Computed values

zero-bias junction of FE Hf0.5Zr0.5O2(001) (Pca2_1) with Ta-terminated TaN(111) on both sides, 8 cation planes thick, ordered alloy, rock-salt TaN strained to fit the film, abrupt single-domain model, polarization counted from cubic fluorite, with 1/2 O removed and 1/2 N added for each outermost cation at its top interface, polarized toward the top interface by PBEsol on r²SCAN+rVV10 geometries (remark: not checked against measurements; an electrode reconstructed; an electrode reconstructed in the reference capacitor; includes any change in the interface's reconstruction) → energy change from the stoichiometric interface (relative to O2 and N2 at 0 K, uncorrected) 2.12 eV per O replaced